Calculations on MgAt₂ (No. 164) with r²SCAN+D3(BJ) yield a compression modulus of 17 GPa.

With DFT-LDA, we obtain for Fe₂Mn (No. 63) a compression modulus of 342 GPa.

Calculations on MnPd₅Si (No. 123) with MACE-MPA-0 (machine-learned potential) yield a compression modulus of 150 GPa.

With MACE-MPA-0 (machine-learned potential), we obtain for InAlS₃ (No. 161) a compression modulus of 81 GPa.

Calculations on CrMo₃C₂N₂ (No. 156) with r2SCAN meta-GGA yield a compression modulus of 362 GPa.

Calculations on RbLi₂LaCl₆ (No. 148) with DFT (PBEsol) yield a compression modulus of 15 GPa.

With PET-OMAD-S+D3(BJ) (machine-learned potential), we obtain for LiCuGa₂Se₂S₂ (No. 5) a compression modulus of 62 GPa.

Calculations on MgCd₅Se₃Te₃ (No. 6) with SevenNet-0 (machine-learned potential) yield a compression modulus of 37 GPa.